Computed values

## CsLu7Se11 (Cmce)
PBE0 results
theoretical band gap: 3.06 eV